With HSE12s, we obtain for the Hf-Zr-Ir-W compound HfZrIr2W2 (space group Imm2, no. 44) a calculated energy band gap of 0.00 eV.